DFT results

formula, symmetry, case, method, remark, result
Ba2TaSnO6, "P4/mmm, #123", at a pressure of 12 GPa, r2SCAN-L, -, N(E) within ~0.2 eV of E_F 0.294 states/eV per atom
TaZrMo2P4, "Amm2, #38", -, r2SCAN+SOC, -, N(E) within ~0.2 eV of E_F 0.304 states/eV per atom
TiNi2, Cmcm, +2% uniaxial strain along [010], WC, "doubtful: the average over energy may be far from the value at the Fermi level itself, and can even change the other way", N(E) within ~0.2 eV of E_F 0.899 states/eV per atom
Fe7Ga, "I4/mmm, #139", -, AM05, -, N(E) within ~0.2 eV of E_F 0.726 states/eV per atom; spin polarisation near the Fermi level -24.39 %; highest spin moment of any atom 2.415 μB
NbNiSn, "F-43m, #216", -, HSE06, -, N(E) within ~0.2 eV of E_F 0.728 states/eV per atom; mean magnitude of the group velocity on the Fermi surface 3.600 10⁵ m/s
Cd4Se3Te, "R-3m, #166", -, HISS, -, N(E) within ~0.2 eV of E_F 0.079 states/eV per atom
In4GaAsSb4, "R3m, #160", -, SCAN, -, N(E) within ~0.2 eV of E_F 0.044 states/eV per atom
TaBS, "R-3m, #166", -, r2SCAN+D3(BJ), -, N(E) within ~0.2 eV of E_F 0.153 states/eV per atom